Computed values

* Mg at the Σ3 (112)[1-10] symmetric tilt grain boundary (coherent twin) in bcc W, substituting for W, 8.13 solute atoms per nm²: PBEsol + spin-orbit coupling + Landauer transport (remark: the same calculation in r2SCAN missed its lab check on pure metals' clean boundaries; the functionals differ widely on the added resistance; may not be converged) specific resistance added to the clean boundary's 0.48 fΩ m², specific resistance 1.67 fΩ m², mean electron reflection probability 56.6 %, Landauer conductance per area 0.3393 ×10¹⁵ S/m²